DFT results

1. a single Pt adatom on Cu(111) under 1.5% of biaxial compression: RPBE (remark: the same calculation in r2SCAN+rVV10 missed its lab check on metal adatoms) adsorption energy relative to the free atom (negative = bound) -3.789 eV
2. isolated W adatom on Ru(0001) whose top layer contains Cu at a fraction of 1/4: PBEsol (remark: the same calculation in r2SCAN+rVV10 missed its lab check on metal adatoms; the added element's arrangement is assumed) adsorption energy relative to the free atom (negative = bound) -7.837 eV